Calculated properties

- a-SiO2 slab with 4.1 surface OH per nm², reaction O-H* + MoO2Cl2 → O-MoO2Cl* + HCl at a full inhibitor layer of (dimethylamino)trimethylsilane (bound by SiMe3(NMe2) + H* → SiC3H9* + C2H7N; 2.8 per nm²), 10 Pa gas pressure, 1.45 nm² cell: transition-state theory on rev-vdW-DF2//r2SCAN+rVV10 (remark: not checked against measurements; one patch of a glass that a learned potential made; the slab has a lower form; with estimated vibrations) log10 of the site-normalized net reaction rate in s⁻¹ at 250 °C, with competing channels neglected -10.5, log10 of the site-normalized net reaction rate in s⁻¹ at 400 °C, with competing channels neglected -8.4, log10 of the site-normalized net reaction rate in s⁻¹ at 550 °C, with competing channels neglected -7.0
- Ru(0001) (clean surface), reaction Ru(tmm)(CO)3 → Ru(tmm)(CO)2* + CO* (Ru(tmm)(CO)3 = tricarbonyl(trimethylenemethane)ruthenium) at a full inhibitor layer of trimethylamine (bound by NMe3 → C3H8N* + ½ H2; 3.2 per nm²), 10 Pa gas pressure, 1.57 nm² cell: transition-state theory on r2SCAN+rVV10 (remark: not checked against measurements; from a constrained structure, not a true saddle; other bonds change too; the inhibitors move aside, over an unknown barrier; the top may be a constrained point on the way into the layer; with estimated vibrations) log10 of the site-normalized net reaction rate in s⁻¹ at 150 °C, with competing channels neglected -7.8, log10 of the site-normalized net reaction rate in s⁻¹ at 250 °C, with competing channels neglected -6.5, log10 of the site-normalized net reaction rate in s⁻¹ at 350 °C, with competing channels neglected -5.6
- amorphous HfO2 with 6.7 OH per nm², reaction O-H* + HfCp2Cl2 → O-Hf(C5H5)Cl2* + CpH (HfCp2Cl2 = dichlorobis(cyclopentadienyl)hafnium) at a full inhibitor layer of butanethiol (bound by BuSH + OH* → C4H9S* + H2O; 3.3 per nm²), less one molecule per cell,, 1.19 nm² cell, gas at 10 Pa: transition-state theory on HSE06-D3(BJ)//r2SCAN+rVV10 (remark: not checked against measurements; from a constrained structure, not a true saddle; one patch of a glass that a learned potential made; with estimated vibrations) log10 of the site-normalized net reaction rate in s⁻¹ at 150 °C, with competing channels neglected -6.6, log10 of the site-normalized net reaction rate in s⁻¹ at 250 °C, with competing channels neglected -5.7, log10 of the site-normalized net reaction rate in s⁻¹ at 350 °C, with competing channels neglected -5.2
- amorphous Si3N4 with 4.3 NH2 and 4.3 NH per nm², reaction N-H* + SiMe2(tBu)(NMe2) → N-SiMe2(tBu)* + HNMe2 (SiMe2(tBu)(NMe2) = (tert-butyl)(dimethylamino)dimethylsilane), 1.16 nm² cell, gas at 10 Pa: transition-state theory on optB88-vdW//r2SCAN+rVV10 (remark: r2SCAN+rVV10 missed its lab check on sticking probabilities; its edge-sharing tetrahedra may be unusually reactive; one patch of a glass that a learned potential made; the slab has a lower form) log10 of the site-normalized net reaction rate in s⁻¹ at 150 °C, with competing channels neglected -12.7, log10 of the site-normalized net reaction rate in s⁻¹ at 250 °C, with competing channels neglected -10.9, log10 of the site-normalized net reaction rate in s⁻¹ at 350 °C, with competing channels neglected -9.7, log10 of the site-normalized net reaction rate in s⁻¹ at 450 °C, with competing channels neglected -8.8
- bare W(110), reaction WCl5 → WCl4* + Cl* at a full inhibitor layer of acetylacetone (enol) (bound by Hacac → C5H7O2* + ½ H2; 2.7 per nm²), less one molecule per cell,, 1.48 nm² cell, gas at 10 Pa: transition-state theory on optB88-vdW//r2SCAN+rVV10 (remark: not checked against measurements; the product can fall back, so it assumes a further step that takes 1 s; with estimated vibrations) log10 of the site-normalized net reaction rate in s⁻¹ at 250 °C, with competing channels neglected -2.7, log10 of the site-normalized net reaction rate in s⁻¹ at 400 °C, with competing channels neglected -2.1, log10 of the site-normalized net reaction rate in s⁻¹ at 550 °C, with competing channels neglected -1.7
- a-Al2O3 (OH coverage 7.2 nm⁻²) after Ru(dmbd)(CO)3(g) → Ru(dmbd)(CO)2(ads) + CO(g), reaction Ru(dmbd)(CO)2* + H2 → RuH(CO)2(dmbd·H)*, 10 Pa gas pressure, 1.11 nm² cell: transition-state theory on rev-vdW-DF2//r2SCAN+rVV10 (remark: not checked against measurements; a higher saddle may lie on the way; an unconfirmed saddle; from a constrained structure, not a true saddle; one patch of a glass that a learned potential made; the product can fall back, so it assumes a further step that takes 1 s; the slab has a lower form) log10 of the site-normalized net reaction rate in s⁻¹ at 150 °C, with competing channels neglected -11.2, log10 of the site-normalized net reaction rate in s⁻¹ at 250 °C, with competing channels neglected -10.9, log10 of the site-normalized net reaction rate in s⁻¹ at 350 °C, with competing channels neglected -10.8, log10 of the site-normalized net reaction rate in s⁻¹ at 450 °C, with competing channels neglected -10.6